Within a relaxation time of 10 fs in r2SCAN with spin-orbit coupling, Zr2BrCl (R3m) (temperature: 900, doping: 20) is found to have a maximum n-type power factor at 900 K (τ = 10 fs) of 33.2 μW/(cm K²).